DFT results

hexagonal YGaO3 in P63cm, temperature: 300 / HSE06 / largest principal value of the lattice thermal conductivity tensor at 300 K (HSE06, phonon BTE): 13.48 W m⁻¹ K⁻¹ / average lattice thermal conductivity without isotope scattering at 300 K from the Boltzmann transport equation using HSE06: 10.43 W m⁻¹ K⁻¹ / τ_4ph⁻¹/τ_tot⁻¹ for heat-carrying phonons at T = 300 K (HSE06, Boltzmann equation): 4.0 % / cutoff MFP giving half of the total lattice thermal conductivity at 300 K by the BTE with the HSE06 hybrid functional: 89.9 nm / a-axis lattice thermal conductivity at 300 K (BTE, HSE06): 8.75 W m⁻¹ K⁻¹ / lattice thermal conductivity along the b axis at 300 K from the Boltzmann transport equation with HSE06: 8.75 W m⁻¹ K⁻¹